{"formula": "Mn4TiSc", "sg": "F-43m, #216", "xc": "optB88-vdW", "volume [Å^3/atom]": 13.1}
{"formula": "Zn2Au3", "sg": "Immm, #71", "case": "on the lattice of Au3Cu2", "xc": "SevenNet-0 (machine-learned potential)", "remark": "doubtful: it relaxed to a cell whose proportions differ from the given one's by over 8%; without LO-TO splitting", "highest optical phonon frequency at Γ [cm^-1]": 163}
{"formula": "CsRbGeCl4", "sg": "I4mm", "xc": "hybrid DFT (HSE06)", "volume [Å^3/atom]": 33.6}
{"formula": "TlLi2AsSe4", "sg": "I-42m, #121", "xc": "MACE-MPA-0 (machine-learned potential)", "bulk modulus [GPa]": 15}
{"formula": "Sn3Ge2Si3", "sg": "P3m1, #156", "xc": "GFN1-xTB (tight binding)", "remark": "without LO-TO splitting", "highest optical phonon frequency at Γ [cm^-1]": 365}
{"formula": "BiVTe", "sg": "Pmn21, #31", "xc": "DFT (LDA)", "remark": "not the ground state", "mean density of states in a window of roughly ±0.2 eV centred on EF [states/eV per atom]": 0.736, "spin polarisation in the vicinity of the Fermi level [%]": -24.52, "max. atomic spin moment ms [μ_B]": 2.050}
{"formula": "AuTiB", "sg": "Cmcm, #63", "xc": "DFT (r2SCAN)", "volume [Å^3/atom]": 12.6}
{"formula": "AlCuNiZr", "sg": "F-43m, #216", "xc": "HSEsol", "computed band gap Eg [eV]": 0.00}
{"formula": "TaLaBa2O6", "sg": "P21/c, #14", "xc": "DFT (r2SCAN)", "remark": "without LO-TO splitting", "highest optical phonon frequency at Γ [cm^-1]": 783}
{"formula": "ZnCa", "sg": "Pm-3m, #221", "xc": "DFT-PBEsol", "electron-phonon coupling constant λ": 0.402, "electron mean free path λ (300 K) [nm]": 7.346}
{"formula": "Sn2Ir2Al", "sg": "P-3m1, #164", "xc": "r2SCAN+SOC", "formation energy per atom [eV/atom]": -0.39}
{"formula": "SrPb5Te6", "sg": "C2/m", "case": "+3% biaxial strain in the (010) plane", "xc": "DFT (r2SCAN)", "remark": "without LO-TO splitting", "highest optical phonon frequency at Γ [cm^-1]": 119}
{"formula": "TiSnS2Se2", "sg": "P3m1, #156", "case": "at 4 GPa", "xc": "r2SCAN+rVV10", "softest optical mode frequency at q = 0 (negative if unstable) [cm^-1]": 24.53}
{"formula": "VMgO3", "sg": "Cmcm, #63", "case": "-2% uniaxial strain along [001]", "xc": "DFT-PBEsol", "magnetic moment per atom [μB/atom]": 0.20}
{"formula": "YNaOS", "sg": "R-3m", "xc": "SevenNet-l3i5 (machine-learned potential)", "c44 [GPa]": 43.01, "VRH Poisson's ratio": 0.249, "longitudinal sound velocity vl (polycrystalline) [km/s]": 5.234, "transverse wave speed cT in a polycrystalline solid [km/s]": 3.025, "Debye temperature (elastic) [K]": 380.0}
{"formula": "Ga3PdSr2", "sg": "Pmm2, #25", "xc": "mBEEF", "remark": "doubtful: it includes the strain energy of another functional's geometry", "formation energy per atom [eV/atom]": -0.62}